Relaxed structures from a DFT study of these cases:
- a Ga dangling bond (backed by two As and one O) with added SH near the interface of Al2O3 on cation-terminated In0.5Ga0.5As(001)
- a Ga dangling bond (backed by two As and one O) near the interface of Al2O3 on cation-terminated In0.5Ga0.5As(001)

They can include metastable forms and reference structures, such as a clean host or a free molecule. Learned potentials proposed many of the starting structures, and made any amorphous part.

A periodic cell (Al58As48Ga28H2In28O98S), relaxed in r2SCAN:
263
Lattice="11.849 0 0 0 11.7451 0 0.4268 0.5867 31.418" pbc="T T T"
In 6.511 5.579 0.015
In 0.464 0.11 0.063
Ga 9.128 3.127 0.122
O 7.867 10.646 0.161
In 11.399 6.696 0.305
In 6.034 0.222 0.406
Ga 2.691 3.365 0.509
Ga 2.939 9.198 0.88
Ga 8.949 9.322 0.869
As 7.711 1.791 1.695
As 10.291 4.736 1.662
As 4.379 4.873 1.656
As 7.539 7.462 1.744
As 1.642 1.641 1.896
As 1.556 7.51 1.851
As 10.566 10.791 1.908
As 4.473 10.641 2.015
In 5.98 3.287 3.081
In 0.045 3.251 3.178
Ga 9.065 0.398 3.255
Ga 8.908 6.094 3.25
Ga 3.083 6.172 3.3
In 6.029 8.978 3.291
In 0.104 9.144 3.348
Ga 3.051 0.332 3.417
As 7.667 10.558 4.638
As 4.489 1.824 4.718
As 1.692 4.663 4.685
As 7.553 4.653 4.715
As 10.314 7.593 4.693
As 10.337 1.854 4.769
As 4.37 7.651 4.794
As 1.711 10.566 4.831
In 6.06 0.266 6.136
Ga 8.978 9.096 6.149
In 11.925 0.332 6.204
Ga 3.069 3.234 6.175
Ga 8.941 3.25 6.216
In 0.098 6.153 6.156
In 6.005 6.155 6.195
Ga 3.053 9.118 6.279
As 7.609 7.65 7.64
As 10.33 10.562 7.633
As 7.609 1.742 7.663
As 1.706 1.78 7.658
As 4.41 4.69 7.661
As 10.338 4.705 7.651
As 1.672 7.619 7.671
As 4.451 10.595 7.67
Ga 3.064 0.305 9.115
Ga 8.982 0.275 9.114
In 6.013 3.222 9.123
In 11.934 3.229 9.124
Ga 3.048 6.153 9.111
Ga 8.983 6.183 9.096
In 6.015 9.099 9.135
In 11.911 9.097 9.116
As 10.351 1.736 10.589
As 4.417 1.765 10.594
As 1.671 4.724 10.582
As 7.625 4.717 10.565
As 4.424 7.592 10.583
As 10.343 7.608 10.598
As 1.669 10.577 10.557
As 7.625 10.558 10.593
In 6.058 0.323 12.044
Ga 3.036 3.252 12.01
Ga 8.996 3.251 12.016
Ga 3.009 9.061 11.974
Ga 8.966 9.062 12.044
In 11.941 0.272 12.084
In 6.05 6.163 12.084
In 11.944 6.164 12.102
As 4.401 10.521 13.361
As 1.662 1.839 13.49
As 7.64 1.836 13.5
As 4.419 4.676 13.497
As 10.32 10.503 13.509
As 10.364 4.658 13.557
As 7.658 7.605 13.587
As 1.674 7.669 13.56
Ga 3.08 0.289 14.744
Ga 8.999 0.314 14.893
Ga 3.059 6.143 14.936
In 5.989 9.155 14.9
In 5.975 3.213 15.013
In 11.938 3.233 15.111
Ga 9.023 6.083 15.069
In 11.812 9.009 15.074
As 1.62 10.717 16.205
As 4.507 1.483 16.327
As 7.47 10.781 16.303
As 4.505 7.578 16.384
As 10.379 1.596 16.499
As 7.653 4.557 16.53
As 1.778 4.729 16.487
As 10.386 7.451 16.685
Ga 2.909 9.07 17.405
Ga 8.767 9.129 17.493
Ga 3.079 2.924 17.614
In 6.427 6.46 17.79
In 0.437 0.493 18.012
Ga 8.892 2.839 17.999
O 1.537 8.017 18.148
In 6.1 0.407 18.27
In 0.501 6.204 18.301
O 7.39 8.179 18.386
O 1.636 2.132 18.573
O 7.874 1.505 18.913
O 4.352 3.346 18.928
H 9.657 3.726 19.017
O 2.829 10.036 19.085
O 8.765 10.18 19.118
O 3.391 6.038 19.503
O 4.351 0.712 19.583
Al 1.374 9.001 19.585
O 5.745 10.261 19.671
O 0.757 4.632 19.754
Al 4.6 4.853 19.773
O 6.09 5.845 19.785
Al 7.24 9.312 19.756
O 11.521 9.341 19.829
O 11.688 11.765 19.944
Al 1.177 2.962 20.059
Al 10.216 10.646 20.118
Al 4.063 10.799 20.136
O 11.817 6.964 20.463
Al 4.405 2.26 20.553
Al 8.053 1.479 20.73
O 11.494 2.506 20.807
O 6.31 2.208 20.879
O 2.29 8.332 20.947
Al 3.13 6.829 20.989
O 9.611 0.495 21.105
O 2.628 2.938 21.077
Al 0.499 5.52 21.238
O 7.226 8.22 21.19
Al 11.035 8.344 21.329
O 4.789 4.032 21.357
Al 6.229 6.724 21.355
O 9.619 9.545 21.407
O 8.602 3.102 21.484
Al 11.453 0.846 21.616
O 3.221 10.626 21.794
Al 10.329 3.291 21.93
Al 6.745 3.695 21.885
O 7.382 11.928 21.898
O 2.161 5.671 21.986
O 4.583 6.943 21.983
O 4.343 1.212 22.145
O 11.002 4.911 22.221
O 6.971 5.441 22.339
O 1.277 0.927 22.364
Al 3.101 4.083 22.423
O 9.929 7.39 22.467
Al 8.525 8.553 22.486
O 0.362 9.051 22.517
Al 2.18 9.258 22.471
Al 6.025 1.102 22.577
Al 9.009 11.49 22.797
Al 2.909 12.127 22.781
O 10.89 11.441 23.024
O 11.038 2.323 23.241
O 6.56 2.707 23.339
Al 10.327 6.024 23.479
O 1.634 3.746 23.597
O 2.901 8.102 23.634
O 4.186 4.757 23.677
O 8.573 9.958 23.663
Al 1.068 2.057 23.772
Al 3.82 6.561 23.792
O 7.633 7.67 23.82
Al 11.825 10.217 23.816
O 8.862 1.163 23.945
Al 7.35 5.963 24.019
O 1.803 10.325 24.074
O 9.004 5.15 24.224
O 6.197 0.466 24.336
O 2.83 1.292 24.321
O 11.785 6.348 24.449
Al 7.356 1.785 24.59
Al 1.215 5.092 24.733
O 5.278 6.791 24.751
Al 10.342 1.67 24.889
Al 8.197 8.921 25.086
Al 2.415 8.978 25.102
O 12.119 1.426 25.209
Al 5.072 4.694 25.22
O 6.841 4.794 25.24
O 11.036 9.537 25.233
O 2.658 5.929 25.255
O 6.371 9.521 25.362
O 9.492 7.543 25.557
Al 8.578 4.132 25.715
Al 11.425 7.752 25.712
Al 3.737 1.447 25.834
O 10.276 3.345 25.791
Al 6.109 11.21 25.79
O 4.665 3.025 25.92
Al 5.402 8.152 25.892
O 7.856 2.514 26.065
O 1.262 8.298 26.22
O 3.739 8.753 26.223
O 1.072 4.281 26.314
O 9.782 12.231 26.266
O 4.601 11.772 26.483
O 8.602 9.69 26.68
Al 10.302 10.492 26.692
Al 0.758 1.024 26.816
O 4.553 5.345 26.905
Al 2.646 5.085 27.031
O 2.423 1.459 27.067
Al 11.456 3.656 27.106
Al 9.396 6.649 27.072
O 11.161 6.556 27.073
O 6.573 7.482 27.093
O 12.122 11.151 27.055
O 6.983 12.012 27.15
O 8.763 5.03 27.261
Al 8.486 1.249 27.358
Al 2.612 8.079 27.602
Al 4.904 3.636 27.669
O 11.595 2.053 27.865
O 1.937 6.431 27.993
Al 7.621 8.858 28.02
Al 5.618 6.315 28.129
O 3.165 3.757 28.201
O 10.816 9.452 28.213
Al 5.459 11.953 28.306
O 4.964 2.021 28.381
O 6.31 4.582 28.428
O 4.176 7.542 28.41
O 6.004 9.739 28.408
O 8.856 2.647 28.529
Al 12.126 6.204 28.48
O 8.858 7.475 28.466
Al 12.216 10.404 28.622
Al 3.089 1.882 28.691
Al 8.054 4.198 28.724
O 11.816 4.479 28.709
O 1.959 9.502 28.702
O 9.257 12.037 28.82
O 3.735 11.856 29.092
Al 10.575 1.419 29.222
Al 5.193 8.555 29.429
Al 9.971 8.489 29.464
O 8.4 9.514 29.516
O 6.191 7.099 29.745
O 11.43 7.191 29.7
O 11.767 11.768 29.715
H 5.117 2.474 29.81
Al 3.03 10.455 29.767
Al 8.099 11.181 29.833
O 6.535 12.011 29.795
O 1.797 2.092 29.91
Al 0.73 3.511 30.032
O 8.366 4.736 30.432
O 10.953 2.668 30.575
O 4.186 9.369 30.592
S 5.149 3.017 31.121
O 1.624 4.604 31.065
O 10.435 8.861 31.176
O 2.165 10.798 31.254

A periodic cell (Al58As48Ga28H2In28O98S), relaxed in r2SCAN:
263
Lattice="11.849 0 0 0 11.7451 0 0.4268 0.5867 31.418" pbc="T T T"
In 0.451 0.125 0.039
In 6.579 5.646 0.009
Ga 9.137 3.131 0.118
O 7.889 10.64 0.13
In 11.421 6.667 0.296
In 6.117 0.197 0.415
Ga 2.606 3.381 0.614
Ga 2.945 9.212 0.873
Ga 8.97 9.319 0.852
As 4.4 4.861 1.598
As 7.711 1.818 1.698
As 10.276 4.743 1.669
As 1.56 7.517 1.839
As 7.545 7.487 1.762
As 1.555 1.633 1.95
As 10.565 10.795 1.903
As 4.476 10.662 2.004
In 5.951 3.285 3.076
In 11.835 3.258 3.222
Ga 9.052 0.387 3.255
Ga 8.899 6.093 3.26
Ga 3.086 6.162 3.259
In 6.004 8.989 3.297
In 0.096 9.14 3.343
Ga 3.034 0.337 3.413
As 7.657 10.555 4.64
As 4.476 1.821 4.717
As 7.537 4.646 4.711
As 1.695 4.663 4.667
As 10.311 7.591 4.694
As 10.299 1.84 4.793
As 4.36 7.63 4.781
As 1.706 10.558 4.825
In 6.05 0.266 6.138
In 11.92 0.324 6.203
Ga 3.062 3.236 6.172
Ga 8.913 3.248 6.23
In 0.102 6.151 6.151
In 6 6.151 6.195
Ga 8.973 9.093 6.152
Ga 3.043 9.105 6.27
As 10.333 4.704 7.644
As 7.602 7.648 7.638
As 10.323 10.56 7.635
As 7.589 1.74 7.675
As 1.698 1.78 7.652
As 4.401 4.69 7.661
As 1.665 7.617 7.674
As 4.442 10.586 7.662
Ga 3.057 0.302 9.109
Ga 8.974 0.275 9.117
In 5.998 3.225 9.132
In 11.926 3.229 9.122
Ga 3.042 6.152 9.113
Ga 8.981 6.182 9.093
In 6.009 9.099 9.135
In 11.905 9.097 9.119
As 10.345 1.736 10.589
As 4.406 1.76 10.595
As 1.663 4.722 10.581
As 7.621 4.719 10.564
As 4.419 7.592 10.583
As 10.338 7.607 10.599
As 1.664 10.578 10.556
As 7.618 10.557 10.593
In 6.053 0.324 12.047
Ga 3.029 3.251 12.012
Ga 8.992 3.253 12.017
Ga 3.006 9.063 11.975
Ga 8.962 9.062 12.046
In 11.937 0.273 12.086
In 6.047 6.166 12.086
In 11.94 6.164 12.105
As 4.397 10.522 13.363
As 1.656 1.841 13.493
As 7.636 1.838 13.5
As 4.415 4.677 13.496
As 10.317 10.505 13.509
As 10.36 4.659 13.558
As 7.654 7.608 13.589
As 1.671 7.672 13.559
Ga 3.077 0.292 14.747
Ga 8.998 0.318 14.895
Ga 3.058 6.146 14.937
In 5.988 9.16 14.903
In 5.971 3.217 15.015
In 11.936 3.237 15.116
Ga 9.02 6.086 15.071
In 11.811 9.014 15.077
As 1.617 10.722 16.208
As 4.506 1.484 16.327
As 7.469 10.786 16.305
As 4.504 7.581 16.384
As 10.379 1.597 16.501
As 7.65 4.561 16.53
As 1.777 4.734 16.488
As 10.385 7.455 16.686
Ga 2.91 9.076 17.407
Ga 8.769 9.136 17.496
Ga 3.081 2.928 17.615
In 6.428 6.467 17.791
In 0.438 0.497 18.021
Ga 8.893 2.843 18
O 1.538 8.024 18.148
In 6.1 0.412 18.276
In 0.504 6.21 18.305
O 7.39 8.187 18.386
O 1.637 2.139 18.572
O 7.878 1.508 18.913
O 4.355 3.35 18.925
H 9.659 3.734 19.013
O 2.831 10.043 19.086
O 8.768 10.187 19.12
O 3.394 6.042 19.5
O 4.351 0.718 19.582
Al 1.375 9.007 19.586
O 5.748 10.269 19.672
O 0.759 4.638 19.754
Al 4.604 4.856 19.771
O 6.093 5.85 19.782
Al 7.243 9.319 19.759
O 11.521 9.346 19.828
O 11.694 11.771 19.952
Al 1.18 2.968 20.059
Al 10.22 10.655 20.123
Al 4.064 10.805 20.14
O 11.818 6.97 20.461
Al 4.407 2.264 20.556
Al 8.055 1.482 20.732
O 11.496 2.512 20.803
O 6.312 2.21 20.878
O 2.292 8.337 20.946
Al 3.133 6.834 20.986
O 9.615 0.501 21.108
O 2.632 2.944 21.075
Al 0.501 5.525 21.238
O 7.23 8.225 21.189
Al 11.037 8.35 21.33
O 4.794 4.034 21.353
Al 6.233 6.728 21.353
O 9.622 9.552 21.409
O 8.604 3.107 21.482
Al 11.457 0.859 21.63
O 3.226 10.63 21.797
Al 10.332 3.296 21.928
Al 6.746 3.697 21.886
O 7.384 11.927 21.894
O 2.163 5.677 21.981
O 4.587 6.953 21.977
O 4.345 1.213 22.145
O 11.004 4.916 22.221
O 6.972 5.444 22.337
O 1.285 0.931 22.37
Al 3.104 4.09 22.422
O 9.933 7.395 22.466
Al 8.529 8.557 22.487
O 0.366 9.057 22.516
Al 2.184 9.262 22.471
Al 6.027 1.1 22.578
Al 9.011 11.492 22.798
Al 2.915 12.128 22.793
O 10.892 11.445 23.03
O 11.044 2.319 23.231
O 6.562 2.706 23.337
Al 10.328 6.029 23.479
O 1.638 3.752 23.594
O 2.907 8.107 23.634
O 4.192 4.771 23.666
O 8.576 9.962 23.666
Al 1.086 2.059 23.781
Al 3.829 6.569 23.787
O 7.639 7.673 23.818
Al 11.829 10.221 23.818
O 8.861 1.172 23.939
Al 7.347 5.968 24.019
O 1.808 10.328 24.075
O 9.005 5.155 24.221
O 6.203 0.461 24.333
O 2.835 1.298 24.331
O 11.791 6.354 24.444
Al 7.353 1.784 24.591
Al 1.222 5.099 24.73
O 5.29 6.792 24.745
Al 10.346 1.669 24.88
Al 8.201 8.921 25.088
Al 2.424 8.982 25.103
O 12.12 1.432 25.209
Al 5.071 4.699 25.218
O 6.844 4.793 25.238
O 11.039 9.536 25.233
O 2.667 5.932 25.253
O 6.378 9.514 25.365
O 9.495 7.54 25.557
Al 8.577 4.131 25.708
Al 11.43 7.755 25.711
O 10.275 3.345 25.781
Al 6.1 11.202 25.787
Al 3.745 1.459 25.855
O 4.648 3.052 25.897
Al 5.412 8.145 25.896
O 7.855 2.514 26.068
O 1.267 8.303 26.22
O 3.747 8.744 26.225
O 1.073 4.29 26.309
O 9.779 12.228 26.252
O 4.584 11.746 26.462
O 8.609 9.681 26.687
Al 10.303 10.492 26.691
Al 0.757 1.028 26.818
O 4.566 5.354 26.909
Al 2.656 5.091 27.023
O 2.415 1.467 27.072
Al 11.458 3.658 27.094
Al 9.399 6.639 27.068
O 11.165 6.553 27.067
O 6.584 7.468 27.092
O 12.115 11.155 27.055
O 6.977 12.009 27.142
Al 8.482 1.242 27.343
O 8.765 5.02 27.261
Al 2.619 8.082 27.602
Al 4.908 3.633 27.683
O 11.583 2.056 27.858
O 1.943 6.436 27.989
Al 7.632 8.838 28.025
Al 5.621 6.312 28.133
O 3.158 3.78 28.198
O 10.826 9.443 28.212
O 4.933 2.001 28.266
Al 5.451 12.017 28.295
O 4.18 7.545 28.418
O 6.038 9.718 28.422
O 8.868 2.636 28.537
O 6.31 4.581 28.454
Al 12.133 6.199 28.468
O 8.87 7.457 28.471
Al 12.215 10.411 28.62
Al 3.113 1.923 28.679
Al 8.052 4.188 28.722
O 11.815 4.478 28.703
O 1.961 9.511 28.701
O 9.251 12.022 28.794
O 3.74 11.871 29.113
Al 10.545 1.433 29.205
Al 5.2 8.559 29.432
Al 9.988 8.477 29.462
O 8.42 9.495 29.522
O 6.2 7.105 29.748
O 11.441 7.179 29.697
O 11.746 11.772 29.711
Al 3.032 10.462 29.763
Al 8.089 11.163 29.798
O 6.536 12.022 29.794
O 1.784 2.099 29.896
Al 0.722 3.516 30.03
O 8.357 4.728 30.437
O 10.941 2.671 30.573
O 4.186 9.374 30.592
H 4.129 1.631 30.785
S 4.797 2.765 31.079
O 1.568 4.61 31.105
O 10.45 8.84 31.179
O 2.172 10.819 31.253

A periodic cell (Al58As48Ga28H2In28O98S, charge +2), relaxed in r2SCAN:
263
Lattice="11.849 0 0 0 11.7451 0 0.4268 0.5867 31.418" pbc="T T T"
In 0.462 0.127 0.005
Ga 9.15 3.12 0.096
O 7.889 10.635 0.124
In 11.439 6.657 0.272
In 6.122 0.191 0.4
Ga 2.602 3.378 0.592
Ga 8.979 9.316 0.823
Ga 2.955 9.207 0.86
As 4.403 4.858 1.578
As 7.721 1.808 1.688
As 10.288 4.74 1.656
As 7.561 7.474 1.745
As 1.572 7.507 1.829
As 1.567 1.619 1.936
As 10.57 10.797 1.886
As 4.484 10.658 2
In 5.956 3.279 3.047
Ga 9.059 0.382 3.246
In 11.845 3.254 3.197
Ga 8.912 6.086 3.248
Ga 3.095 6.15 3.246
In 6.017 8.975 3.269
In 0.101 9.134 3.314
Ga 3.039 0.327 3.406
As 7.659 10.546 4.625
As 4.478 1.826 4.699
As 7.544 4.635 4.692
As 1.699 4.655 4.654
As 10.314 7.598 4.679
As 10.307 1.844 4.778
As 4.368 7.629 4.764
As 1.71 10.542 4.812
In 6.055 0.264 6.121
In 0.107 6.149 6.135
In 11.925 0.321 6.185
Ga 3.067 3.234 6.173
Ga 8.919 3.249 6.227
In 6.009 6.147 6.178
Ga 8.978 9.094 6.152
Ga 3.052 9.095 6.269
As 1.701 1.772 7.638
As 4.406 4.698 7.647
As 10.336 4.713 7.632
As 7.605 7.642 7.625
As 4.444 10.592 7.647
As 10.327 10.569 7.624
As 7.592 1.736 7.659
As 1.667 7.609 7.661
Ga 3.059 0.301 9.121
Ga 8.98 0.278 9.127
In 6.004 3.227 9.127
In 11.934 3.232 9.114
Ga 3.047 6.152 9.125
Ga 8.983 6.183 9.105
In 6.015 9.1 9.13
In 11.908 9.096 9.114
As 1.659 10.577 10.549
As 4.407 1.772 10.586
As 10.349 1.752 10.578
As 1.662 4.723 10.576
As 7.618 4.72 10.558
As 4.419 7.606 10.574
As 10.34 7.617 10.592
As 7.618 10.557 10.585
Ga 3.032 3.257 12.033
Ga 8.996 3.261 12.034
Ga 3.001 9.066 11.992
In 6.056 0.331 12.054
In 11.938 0.282 12.092
In 6.049 6.175 12.094
In 11.941 6.17 12.116
Ga 8.964 9.069 12.065
As 4.393 10.536 13.355
As 1.651 1.85 13.492
As 7.635 1.845 13.494
As 4.414 4.692 13.495
As 10.319 10.518 13.508
As 10.357 4.674 13.559
As 7.655 7.614 13.586
As 1.669 7.674 13.56
Ga 3.078 0.301 14.769
Ga 8.996 0.33 14.918
In 5.984 9.172 14.911
In 5.982 3.235 15.029
Ga 3.058 6.154 14.966
In 11.932 3.246 15.134
Ga 9.024 6.101 15.103
In 11.809 9.023 15.095
As 1.612 10.733 16.208
As 4.515 1.501 16.32
As 7.454 10.802 16.301
As 4.506 7.597 16.387
As 10.38 1.609 16.506
As 7.652 4.575 16.539
As 1.773 4.736 16.493
As 10.391 7.473 16.695
Ga 2.912 9.089 17.419
Ga 8.765 9.153 17.512
Ga 3.083 2.926 17.638
In 6.428 6.481 17.813
In 0.441 0.496 18.044
Ga 8.896 2.845 18.025
O 1.532 8.042 18.141
In 6.101 0.421 18.322
In 0.541 6.214 18.352
O 7.385 8.206 18.388
O 1.633 2.143 18.573
O 7.884 1.507 18.916
O 4.361 3.357 18.922
H 9.663 3.755 19.015
O 2.829 10.056 19.082
O 8.763 10.208 19.115
O 3.378 6.042 19.495
O 4.337 0.728 19.569
Al 1.37 9.02 19.59
O 5.752 10.293 19.666
O 0.762 4.632 19.765
Al 4.594 4.861 19.779
O 6.082 5.859 19.783
Al 7.244 9.332 19.775
O 11.513 9.346 19.818
O 11.694 11.772 19.96
Al 1.177 2.961 20.074
Al 10.217 10.661 20.133
Al 4.058 10.817 20.148
O 11.821 6.963 20.453
Al 4.407 2.266 20.569
Al 8.054 1.48 20.746
O 11.485 2.512 20.797
O 6.309 2.204 20.87
O 2.29 8.338 20.936
Al 3.127 6.833 20.989
O 9.612 0.497 21.111
O 2.635 2.941 21.075
O 7.22 8.228 21.189
Al 0.496 5.521 21.253
Al 11.031 8.347 21.325
O 4.793 4.031 21.352
Al 6.23 6.73 21.363
O 9.61 9.542 21.395
O 8.599 3.106 21.479
Al 11.448 0.869 21.653
O 3.221 10.625 21.791
Al 10.325 3.298 21.93
Al 6.742 3.692 21.888
O 7.378 11.919 21.894
O 2.159 5.675 21.982
O 4.581 6.946 21.974
O 4.343 1.194 22.138
O 10.998 4.915 22.226
O 6.968 5.44 22.336
O 1.285 0.931 22.368
Al 3.098 4.088 22.429
O 9.932 7.392 22.459
Al 8.527 8.552 22.488
O 0.363 9.057 22.505
Al 2.181 9.256 22.469
Al 6.022 1.086 22.589
Al 9.004 11.49 22.808
Al 2.91 12.116 22.799
O 10.886 11.438 23.031
O 11.04 2.301 23.217
O 6.554 2.696 23.335
Al 10.321 6.032 23.486
O 1.632 3.751 23.591
O 2.905 8.102 23.63
O 4.19 4.764 23.667
O 8.577 9.956 23.664
Al 1.093 2.056 23.784
Al 3.826 6.563 23.793
O 7.637 7.668 23.813
Al 11.829 10.216 23.814
O 8.853 1.173 23.94
Al 7.338 5.964 24.021
O 1.811 10.327 24.065
O 8.999 5.151 24.218
O 6.198 0.456 24.339
O 2.837 1.296 24.329
O 11.792 6.355 24.439
Al 7.346 1.783 24.598
Al 1.22 5.099 24.729
O 5.296 6.784 24.74
Al 10.344 1.663 24.876
Al 8.201 8.915 25.087
Al 2.427 8.98 25.1
O 12.119 1.432 25.206
Al 5.072 4.687 25.217
O 6.843 4.782 25.236
O 11.04 9.531 25.228
O 2.668 5.93 25.252
O 6.381 9.509 25.364
O 9.495 7.534 25.547
Al 8.577 4.125 25.701
Al 11.433 7.753 25.705
O 10.274 3.339 25.771
Al 6.099 11.194 25.792
Al 3.746 1.453 25.854
O 4.65 3.043 25.901
Al 5.415 8.138 25.89
O 7.853 2.51 26.075
O 1.271 8.302 26.217
O 3.752 8.739 26.219
O 9.78 12.222 26.248
O 1.073 4.288 26.307
O 4.586 11.744 26.473
O 8.612 9.673 26.687
Al 10.304 10.486 26.685
Al 0.757 1.025 26.813
O 4.568 5.347 26.908
Al 2.658 5.086 27.019
O 12.115 11.152 27.047
O 2.416 1.462 27.071
Al 11.457 3.653 27.085
Al 9.4 6.633 27.058
O 11.165 6.551 27.058
O 6.586 7.463 27.09
O 6.976 12.004 27.146
Al 8.482 1.232 27.337
O 8.77 5.011 27.256
Al 2.622 8.077 27.595
Al 4.909 3.63 27.684
O 11.589 2.055 27.858
O 1.947 6.431 27.986
Al 7.638 8.828 28.023
Al 5.622 6.307 28.126
O 3.157 3.777 28.202
O 10.83 9.436 28.207
O 4.935 2.004 28.279
Al 5.448 12.019 28.29
O 4.183 7.543 28.416
O 6.052 9.715 28.43
O 8.884 2.626 28.542
O 6.315 4.577 28.456
Al 12.136 6.195 28.452
O 8.874 7.446 28.469
Al 12.218 10.405 28.609
Al 3.113 1.923 28.672
Al 8.058 4.178 28.709
O 11.811 4.476 28.697
O 1.963 9.507 28.699
O 9.248 12.01 28.788
O 3.739 11.874 29.122
Al 10.533 1.434 29.19
Al 5.203 8.556 29.426
Al 9.995 8.467 29.451
O 8.428 9.48 29.53
O 6.2 7.099 29.745
O 11.444 7.168 29.688
O 11.745 11.769 29.702
Al 3.033 10.458 29.756
Al 8.084 11.149 29.784
O 6.535 12.018 29.793
O 1.793 2.104 29.904
Al 0.721 3.517 30.013
O 8.365 4.718 30.433
O 10.946 2.665 30.573
O 4.19 9.371 30.59
H 4.144 1.632 30.773
S 4.807 2.765 31.088
O 1.553 4.609 31.11
O 10.465 8.828 31.175
O 2.174 10.811 31.256
In 7.029 6.224 31.395
